Computed values

When the wet-etch step in which aqueous OH⁻ breaks the Si-N bond of the SiCN cluster model SiF$_{3}$-NHCH$_{3}$ (associative pathway, 3 additional explicit waters, etchant concentration 1 mol/L) is calculated with ωB97M-V/SMD//B3LYP-D4 (remark: this method missed its lab check), the electronic energy of the reactant complex relative to the isolated reactants is -22.1 kJ mol⁻¹, the electronic energy change from the separated reactants to the first transition state (forming the Si-O bond) is -24.7 kJ mol⁻¹, the electronic energy of the first intermediate (adduct) relative to the separated reactants is -53.7 kJ mol⁻¹, the relative electronic energy of TS2 (2 H transfers, separated reactants as zero) is -52.3 kJ mol⁻¹, the relative electronic energy of the second intermediate (adduct, separated reactants set to zero) is -150.0 kJ mol⁻¹ and the TS3 electronic energy relative to the sum of the isolated reactant energies (3-fold H transfer) is -91.9 kJ mol⁻¹.
We ran harmonic transition-state theory on optB88-vdW//rev-vdW-DF2 on the reaction SiH3Cl* → SiH3* + Cl* on Si-terminated NbSi2(10-12) precovered with 9.1 Cl per nm² (1.53 nm² cell) (remark: the same calculation in rev-vdW-DF2 missed its lab check on clean surfaces' barriers; the surface itself rearranges; the layer rearranges into a lower form than its reference; an adsorbed state may be short-lived; the layer has a lower arrangement that the search missed; the barrier may be too high, as the path starts above the reactants' lowest state; counts from the reactant's rearranged layer; the top may be too high, as its layer is in a higher form than the reactant's; the search may have missed a lower arrangement of the layer; may include a further rebuilding of the surface) and found that its log10 k$_{fwd}$ (s⁻¹) at 200 °C is -15.7, its log10 k$_{fwd}$ (s⁻¹) at 300 °C is -11.1 and its log10 k$_{fwd}$ (s⁻¹) at 400 °C is -7.8.
We ran r2SCAN+rVV10 on a 4-atom Co cluster on α-cristobalite SiO2(101) with 4.9 NH2 per nm² (lowest heaped or upright form) (remark: may include a change of the surface itself; the surface is metastable, as it has a lower form) and found that its shortest Co-Co bond length in the cluster is 2.20 Å, its nearest-neighbour distance to surface N is 2.02 Å, its q$_{B}$(cluster) is -0.04 e, its cluster net spin magnetic moment from Hirshfeld analysis is 7.9 μ_B and its E$_{adh}$, frozen free-cluster reference (positive = bound) is 2.57 eV.
We ran r2SCAN+rVV10 on the reaction La-O + HCl → La-Cl + H-O of one molecule with one La-O bond in amorphous La$_{2}$Si$_{2}$O$_{7}$ network (one 2.64 Å bond taken as typical, La (attacked, 8 O neighbours) and O (leaving, 1 Si and 3 La neighbours at 94°, 98° and 113° to the bond), bare site before the molecule comes) (remark: a learned potential made the glass) and found that its Bader charge on La at the site of attack is 2.22 e and its Bader effective charge of the departing O atom is -1.56 e.
We ran r2SCAN on Mg on Si's site at the perfect 60° dislocation in Si [Fd-3m] (Burgers vector 1/2⟨110⟩, line along ⟨110⟩, glide plane (111), core structure: glide set, with a 5/7 ring and its core atoms paired along the line, one defect per 15.4 Å of line) and found that its d$_{NN}$(Mg) at the dislocation core, q = 0 is 2.54 Å, its Löwdin charge on Mg at the dislocation core in charge state 0 is 1.44 e, its core-centre distance of the minimum-energy site, charge 0 is 1.9 Å and its excess Voronoi volume, in the undecorated dislocation core, of the lowest-energy site for defect charge 0 is -0.3 %.
We ran HSE06 on Hg substituting for Mg in magnesia [Fm$\bar{3}$m, #225] (charge +1, spin 1/2, about D4h symmetry, nucleus: Mg with 6 O at 2.06 to 2.14 Å, 3.03 Å from the atom with the most spin, mean of 4 alike) (remark: the isotropic part lacks core polarization) and found that its smallest-magnitude principal value of the ²⁵Mg hyperfine tensor is 0.91 MHz, its ²⁵Mg principal hyperfine coupling constant of intermediate magnitude is 0.99 MHz and its ²⁵Mg HFC principal component A$_{ii}$ (largest in magnitude) is 1.17 MHz.
We ran DLPNO-CCSD(T)/CBS//B3LYP-D4 plus ωB97M-V/SMD solvation on aqueous Zr–N bond cleavage by H2O in ZrF$_{3}$-NH$_{2}$ (oxidized Zr nitride surface cluster) (hydrolysis in pure H₂O, 3 explicit waters in addition to the reactants) (remark: this method missed its lab check; includes the metal's uptake of water; the metal may hold too few waters) and found that its G(reactant complex) − G(separated reactants) at 25 °C is -149.7 kJ mol⁻¹, its Gibbs free energy of activation for Zr–N bond cleavage at 25 °C relative to the separated reactants is -102.2 kJ mol⁻¹ and its ΔG(separated reactants → product complex) at 25 °C is -145.9 kJ mol⁻¹.
We ran PBEsol on the band of the Sn-O stretch of O bonded to Hf and two Sn (mixed with the skeletal bend at Hf bonded to three Cl and three O; skeletal bend at Sn bonded to six O; one mode per cell) at the reacting site after the step HfCl4 → HfCl3* + Cl* on bare rutile SnO2(110) (1.3 nm² cell) (remark: not checked against measurements; the product may have lower forms; less sure, as it couples to atoms that were held) and found that its IR intensity per cell with the field normal to the surface is 28 km/mol.
When a single Cu adatom on Al(111) under 3% of biaxial tension is calculated with transition-state theory on RPBE with r2SCAN+rVV10's prefactor (remark: not checked against measurements; only a scale, as the barrier is under 3 kT), the single-path hopping rate in the most favorable direction at 25 °C is 7.5e+11 s⁻¹, the single-path hopping rate in the most favorable direction at 100 °C is 9.7e+11 s⁻¹, the single-path hopping rate in the most favorable direction at 250 °C is 1.3e+12 s⁻¹ and the single-path hopping rate in the most favorable direction at 400 °C is 1.5e+12 s⁻¹.
When a Ga atom (bonded to 4 O; 2.08 Å from the defect) at an O vacancy (charge +2; the missing O was bonded to 3 Ga; nearest metals Ga at 1.9 Å, Ga at 2.1 Å, Ga at 2.4 Å, Ga at 3.3 Å and Ga at 3.3 Å) in amorphous 1:3:2 indium-gallium-zinc oxide is calculated with r2SCAN (remark: not checked against measurements; a learned potential made the glass; includes a lasting rearrangement of the glass; without the cell's charged background, about 0.2 eV higher per unit of positive charge; with the core hole its sign may differ), the initial-state Ga 1s core-level binding energy shift relative to the Ga average in the defect-free film is -0.11 eV and the initial-state ΔBE(Ga 1s) vs. the same atom without the defect is -0.09 eV.
When a surface Co atom (bonded to 9 Co, and to Al of the adsorbate; level with the adsorbate-free surface's top heavy atom; one of 3 alike) beside the adsorbed product of the step AlMe3 → AlMe2* + Me* on clean (0001) surface of cobalt (coverage = 1.19/nm2) is calculated with r2SCAN+rVV10 (remark: the product may have lower forms), the Co-Co bond length (min) is 2.38 Å, the maximum bond distance r$_{max}$(Co–Co) is 2.48 Å and the distance from surface Co to the bonded Al atom of the adsorbate is 2.56 Å.
We ran r2SCAN on a Ga atom (bonded to 4 O; 2.93 Å from the defect) at an O vacancy (charge +2; the missing O was bonded to 3 Ga; nearest metals Ga at 2.2 Å, Ga at 2.6 Å, Ga at 2.9 Å, Ga at 3.1 Å and Ga at 3.1 Å) in amorphous InGaO_x (In/Ga = 1/5) (remark: such values missed their lab check; a learned potential made the glass; the sign means little, as η is near 1) and found that its C_Q(⁷¹Ga) is 12.4 MHz and its asymmetry parameter η of the electric field gradient tensor is 0.99.